| Crystal | Symmetry | Case | Functional | Result |
|---|---|---|---|---|
| Sn2HfS6 | P-3m1 | -3% biaxial strain in the (0001) plane | r2SCAN+D3(BJ) | average electron effective mass 0.51 m_0 |
| hexagonal FeSc6Sb2 | P-62m | - | DFT-PBEsol | near-Fermi-level density of states (DOS, window half-width ≈ 0.2 eV) 0.967 states/eV per atom |